Computed values

Calculations on conduction-band electrons in Ag1 P1 Rb2 S4 (P$\bar{1}$, no. 2) with HSE06+SOC yield a Seebeck coefficient S at T = 600 K and doping concentration 1e+18 cm⁻³ of -645 μV K⁻¹, a Seebeck coefficient S at T = 600 K and doping concentration 1e+19 cm⁻³ of -447 μV K⁻¹, a Seebeck coefficient S at T = 600 K and doping concentration 1e+20 cm⁻³ of -256 μV K⁻¹ and a Seebeck coefficient S at T = 600 K and doping concentration 1e+21 cm⁻³ of -91 μV K⁻¹. Calculations on hole transport in Bi1 Rb1 S4 Si1 (P2$_{1}$/c, no. 14) with HSE06+SOC yield a Seebeck coefficient S at T = 600 K and doping concentration 1e+18 cm⁻³ of 738 μV K⁻¹, a Seebeck coefficient S at T = 600 K and doping concentration 1e+19 cm⁻³ of 540 μV K⁻¹, a Seebeck coefficient S at T = 600 K and doping concentration 1e+20 cm⁻³ of 342 μV K⁻¹ and a Seebeck coefficient S at T = 600 K and doping concentration 1e+21 cm⁻³ of 147 μV K⁻¹.